Calculated properties

1. DyB2C2 [P4/mbm]: r²SCAN interband ε2 (3 eV) 4.4, interband ε2 (5 eV) 4.7
2. monoclinic Mg2Pd2Si3 [C2/m]: r²SCAN interband ε2 (3 eV) 15, interband ε2 (5 eV) 6.9
3. monoclinic Ca3Mg7Pt4 [C2/m]: r²SCAN interband ε2 (3 eV) 6.2, interband ε2 (5 eV) 3.4
4. orthorhombic CaY2AgAu2Al3 [Amm2]: r²SCAN interband ε2 (0.5 eV) 52, interband ε2 (0.75 eV) 34, interband ε2 (1 eV) 26, interband ε2 (1.25 eV) 25, interband ε2 (1.5 eV) 26, interband ε2 (2 eV) 16
5. TaNiSi [Pnma]: r²SCAN interband ε2 (0.5 eV) 67, interband ε2 (0.75 eV) 35, interband ε2 (1 eV) 22, interband ε2 (1.25 eV) 19, interband ε2 (1.5 eV) 20, interband ε2 (2 eV) 21
6. rhombohedral Fe5Co3 [R-3m]: r²SCAN interband ε2 (3 eV) 17, interband ε2 (5 eV) 5.1
7. tetragonal BaHfIr [P4/nmm]: r²SCAN interband ε2 (0.5 eV) 26, interband ε2 (0.75 eV) 13, interband ε2 (1 eV) 14, interband ε2 (1.25 eV) 21, interband ε2 (1.5 eV) 21, interband ε2 (2 eV) 18
8. hexagonal YIrZn [P-62m]: r²SCAN interband ε2 (3 eV) 15, interband ε2 (5 eV) 6.6
9. tetragonal Nb2RhZn [P4/mmm]: r²SCAN interband ε2 (0.5 eV) 96, interband ε2 (0.75 eV) 70, interband ε2 (1 eV) 46, interband ε2 (1.25 eV) 42, interband ε2 (1.5 eV) 35, interband ε2 (2 eV) 20
10. tetragonal Fe6RhIr [P4/mmm]: r²SCAN interband ε2 (0.5 eV) 53, interband ε2 (0.75 eV) 56, interband ε2 (1 eV) 33, interband ε2 (1.25 eV) 33, interband ε2 (1.5 eV) 29, interband ε2 (2 eV) 24
11. hexagonal La2Ni2SbP [P-6m2]: r²SCAN interband ε2 (3 eV) 8.7, interband ε2 (5 eV) 8.8
12. rhombohedral Sb4Te3 [R-3m]: r²SCAN+rVV10 interband ε2 (0.5 eV) 34, interband ε2 (0.75 eV) 36, interband ε2 (1 eV) 41, interband ε2 (1.25 eV) 53, interband ε2 (1.5 eV) 57, interband ε2 (2 eV) 51